DFT results

Q: What does r2SCAN give for K2TlVSe4 [I-42m, tetragonal] (at 1 gigapascals)?
A: The static εr is 13.

Task: estimate the LDA result for MgAgPdZn [F-43m].
Answer: density of electronic states g(E) within roughly 0.2 eV on either side of the Fermi level 0.327 states/eV per atom and mean magnitude of the group velocity on the Fermi surface 10.97 10⁵ m/s

Task: estimate the AM05 result for K2TlInCl8 [I-4, tetragonal] (at 2 gigapascals).
Answer: volume 28 Å³/atom

Q: What does r2SCAN give for InAl3AsSb3 [Pm, monoclinic]?
A: The volume is 29 Å³/atom.